Li₃Au₅ (Cmmm, orthorhombic) / r²SCAN / avg. Bader vol. (Li): 3.2 Å3 / avg. Bader vol. (Au): 23.1 Å3